First-principles data

Crystal; Symmetry; Theory; Result; observed
PuCe2K2S6; #12; r²SCAN+rVV10; "5f-projected electron count per Pu site in the occupied bands 5.2; centroid of the occupied Pu 5f PDOS (EF = 0) -0.77 eV; 3p-projected electron count per S site in the occupied bands 4.7; centroid of the occupied S 3p PDOS (EF = 0) -2.52 eV"; -
EuF3; P-3m1; r²SCAN shifted to the HSE06 gap; "refractive index perpendicular to the c axis at 589 nm 1.49; refractive index at 589 nm for light polarized along c 1.55"; EuF3 (Pnma): refractive index = 1.59 (at 589 nm, only one index listed), refractive index = 1.59 (at 589 nm)
WO9S2; #14; r²SCAN+rVV10 shifted to the HSE06 gap; "refractive index n (λ → ∞) 1.76; high-frequency dielectric constant ε∞ 3.11; refractive index at a wavelength of 589 nm 1.79; birefringence Δn at long wavelengths 0.088; birefringence value (Δn) at λ = 589 nm 0.093; Abbe number 41"; -
K6Fe3Br14; P1; r²SCAN+U+rVV10 shifted to the HSE06 gap; "calculated onset–gap separation (E_onset − E_gap) 1.04 eV; lowest photon energy with direct absorption coefficient α_dir ≥ 10 μm⁻¹ 3.07 eV; coefficient of direct absorption for 589 nm light 0.00 per μm; η_max of an ideal 0.5 μm thick solar cell (direct transitions only) 6.1 %"; -
InAl2F9; P321; r2SCAN meta-GGA; "C11 62.1 GPa; C12 -30.9 GPa; C13 31.4 GPa; C33 173 GPa; C44 69.8 GPa; C14 -27.1 GPa"; -
AuKI6; #2; r²SCAN + spin-orbit coupling; "SOC-induced valence-band spin splitting 0.00 meV; valence-band spin-splitting coefficient α 0.00 eV Å; conduction band spin-splitting energy 0.00 meV; conduction-band spin-splitting coefficient α 0.00 eV Å"; -
AgCuMgLa; #216; r2SCAN meta-GGA; "Fermi-level DOS projected onto La 5d orbitals (per eV per La atom) 2.49; Fermi-level DOS projected onto La 4f orbitals (per eV per La atom) 0.14; Fermi-level DOS projected onto Cu 3d orbitals (per eV per Cu atom) 0.17; Fermi-level DOS projected onto Ag 4d orbitals (per eV per Ag atom) 0.093"; -
Al2CuTi; #123; r2SCAN meta-GGA; "wavelength of the reflectance dip 700 nm; dip reflectivity R_dip 53 %"; -
NbTi3Hf4; #25; r2SCAN meta-GGA; "average Bader charge of Hf 0.26 e; average Bader charge of Ti 0.06 e; average Bader charge of Nb -1.23 e"; -
AmNaS2; #166; r2SCAN meta-GGA; "abs. cross section per particle volume (small sphere in water, 400–700 nm) 8.6 μm²/μm³; abs. cross section per particle volume (small sphere in water, 700–1350 nm) 3.6 μm²/μm³"; -
TiCr2Mn3; P4/mmm; r2SCAN meta-GGA; "unscreened intraband plasma energy 5.01 eV; unscreened plasma energy (minimum over polarisation directions) 4.49 eV; position of the lowest plasmon resonance 15.83 eV; absorptance averaged over the solar spectrum in the opaque limit 47 %; luminous transmittance T_lum for a 10 nm thin film 35 %; spectral width of the indefinite-permittivity range 0.00 eV"; -
GeBi2Po4; #166; r²SCAN+rVV10; "electric field gradient Vzz at Ge 0.35 ×10²¹ V/m²; quadrupole asymmetry parameter for germanium 0.00; abs(CQ) for Ge 1.64 MHz; highest NQR transition frequency for Ge 0.274 MHz; electric field gradient Vzz at Bi 3.64 ×10²¹ V/m²; quadrupole asymmetry parameter for bismuth 0.00"; -